HISS predicts that interstitial O in amorphous In-Ga-Zn oxide (In:Ga:Zn = 5:1:6) (at a site where it rests at charge 0 as a peroxide ion, with O bonded to Zn at 2.15 Å, In at 2.26 Å, Zn at 2.45 Å, and O bonded to Zn at 2.01 Å, In at 2.23 Å, Ga at 2.32 Å, Fermi level at the conduction band minimum, against ½O2) (remark: a learned potential made the glass; not checked against measurements, and a related check on crystals missed; a single hole may be bound too weakly; one site in one model; includes a lasting rearrangement of the glass) has an energy required to form the defect in charge state -1 of 0.80 eV.
HISS gives a-InGaZnO (In:Ga:Zn = 1:3:2) with one O atom replaced by F (at an O site originally bonded to Ga at 1.82 Å, Ga at 1.83 Å, Zn at 1.99 Å, Fermi level at the conduction band minimum, against ½F2 and ½O2) (remark: a learned potential made the glass; not checked against measurements; one site in one model; the ion has left its site, so it's more like an interstitial near a neutral vacancy) an energy required to form the defect in charge state -1 of 0.41 eV.
r²SCAN+rVV10//rev-vdW-DF2 gives CH₃C(C)CHC(CH₂)CH₂ on Ru(101̄5) (remark: the same calculation in rev-vdW-DF2 missed its lab check) a reaction energy of formation from gaseous CH₄ and gaseous H₂ of 4.99 eV.
r²SCAN+rVV10//rev-vdW-DF2 predicts that H adatom on Ir(111) precovered with 5.0 P atoms per nm² (1.61 nm² cell) (remark: the same calculation in rev-vdW-DF2 missed its lab check on clean surfaces) has an E_f [reference species: H₂(g)] of -0.50 eV.